{"formula": "L12 NbRu3", "case": "+1% uniaxial strain along [001]", "xc": "DFT (LDA)", "remark": "without LO-TO splitting", "highest optical phonon frequency at Γ [cm⁻¹]": 213}
{"formula": "K2CaSn2S4", "sg": "C2/m", "xc": "DFT-PBEsol", "remark": "doubtful", "average high-frequency dielectric constant": 5.807, "polarization-averaged long-wavelength refractive index": 2.410}
{"formula": "orthorhombic Hg5S3Te2", "sg": "#44", "xc": "PET-OMat-S (machine-learned potential)", "minimum optical phonon frequency ω_min at the Γ point (imaginary modes negative) [cm⁻¹]": 15.52}
{"formula": "tetragonal CdLi2Se4Si", "sg": "#121", "xc": "PET-OMAD-S (machine-learned potential)", "formation enthalpy [eV/atom]": -0.8}